Calculated properties

Formula; Space group; Method; Calculated VBM–CBM gap [eV]
C8H2ClIN2S2Se2; Pc; r2SCAN+rVV10; 1.33
Sn5Te4S; I4/mmm, tetragonal; r2SCAN+rVV10; 0.00